compound	space group	case	functional	lattice thermal conductivity κL in the c direction at 300 K from the phonon BTE with the r2SCAN functional [W/m-K]
GeSiO4	Cmmm	temperature: 300	r²SCAN	68.61
zinc metaborate (ZnB2O4)	I-4	temperature: 300	r²SCAN	29.09